Simulation summary

GaN, Ga_N defect; r2SCAN with HSE06 band edges; (2+/+) double donor level above the valence band: 1.41 eV; (2+/+) double donor level below the conduction band: 1.79 eV; (+/0) donor level above the valence band: 1.89 eV; (+/0) donor level below the conduction band: 1.31 eV; (0/-) acceptor level below the conduction band: 0.56 eV
P21/m NbSe3(001) on R3m InSe(0001); r2SCAN+rVV10; closest atomic contact across the interface: 3.46 Å; potential step due to the interface dipole: 0.07 eV